crystal  symmetry  system  functional  ionization energy [eV]
AlGaLiSbSi  R3m, #160  (11-20) facet  r²SCAN  4.36